Computed values

- Cu2SnSiAs4 (I-4): DFT (r2SCAN) colour parameter L* 59, CIE 1976 a* coordinate 6, b* -6, chroma (C*_ab) 8
- trigonal Zn₂YBaGe₂ (P3̄m1): DFT (r2SCAN) colour parameter L* 73, CIE 1976 a* coordinate 2, b* 9, chroma (C*_ab) 9
- Hf3Ti3CoAs2 (P-62m): DFT (r2SCAN) colour parameter L* 75, CIE 1976 a* coordinate 5, b* 4, chroma (C*_ab) 7
- LaMoPO (P4/nmm): DFT (r2SCAN) colour parameter L* 73, CIE 1976 a* coordinate -2, b* 4, chroma (C*_ab) 4
- orthorhombic Sn₂NiLa₅ (Pbam): DFT (r2SCAN) colour parameter L* 76, CIE 1976 a* coordinate 1, b* 3, chroma (C*_ab) 3
- Y2Pt5Zn5 (Pmmm): DFT (r2SCAN) colour parameter L* 81, CIE 1976 a* coordinate -1, b* 14, chroma (C*_ab) 14
- La2Ni4PdSb3 (P-4m2): DFT (r2SCAN) colour parameter L* 73, CIE 1976 a* coordinate -1, b* 5, chroma (C*_ab) 5
- AuSc3N2 (P63/mmc): DFT (r2SCAN) colour parameter L* 69, CIE 1976 a* coordinate 5, b* 28, chroma (C*_ab) 28